Calculated properties

K<sub>2</sub>FeNiCl<sub>6</sub> (potassium iron nickel chloride) (space group C2) / M06-SX (remark: doubtful: it includes the strain energy of another functional's geometry) / enthalpy of mixing ΔH<sub>mix</sub> from the C2/m end members KFeCl<sub>3</sub> and KNiCl<sub>3</sub> -73.61 meV per atom